DFT results

When a neutral In atom on Si's site in H-covered Si(111) (1.15 nm² cell) is calculated with r²SCAN+rVV10, the average In–host bond length in the topmost atomic layer is 2.59 Å, the avg. In-host bond length (In in atomic layer 2) is 2.55 Å, the mean In–host bond length with In two atomic layers below the topmost layer is 2.55 Å, the mean length of the In atom's bonds to the host (in the fourth atomic layer) is 2.53 Å, the mean length of the In atom's bonds to the host (in the eighth atomic layer) is 2.52 Å and the mean length of the In atom's bonds to the host (in the top atomic layer, without that site's H) is 2.47 Å.
When a neutral In atom on Si's site in clean Si(001)-2×1, with its top layer of Ge (2.36 nm² cell) is calculated with r²SCAN+rVV10 (remark: includes a rearrangement of the surface), the mean length of the In atom's bonds to the host (in the fourth atomic layer (under a dimer row)) is 2.61 Å.
When a neutral In atom on Ga's site in H-terminated GaN(0001)-(2×2) with N adatoms (lateral cell area of 1.05 nm²) is calculated with r²SCAN+rVV10, the mean length of the In atom's bonds to the host (in the top atomic layer (a covered site)) is 2.13 Å, the mean length of the In atom's bonds to the host (in the top atomic layer (a site that bears an adatom)) is 2.16 Å, the mean In–host bond length with In two atomic layers below the topmost layer is 2.17 Å and the mean length of the In atom's bonds to the host (in the fifth atomic layer) is 2.11 Å.
We ran r²SCAN+rVV10 on a neutral In atom on Al's site in H-covered AlN(0001) (H on three top atoms in four, 1.00 nm² cell) (remark: includes a rearrangement of the surface) and found that its mean length of the In atom's bonds to the host (in the top atomic layer (a covered site)) is 2.19 Å, its mean length of the In atom's bonds to the host (in the top atomic layer (a threefold site)) is 2.09 Å, its mean length of the In atom's bonds to the host (in the third atomic layer) is 2.12 Å and its mean length of the In atom's bonds to the host (in the fifth atomic layer) is 2.11 Å.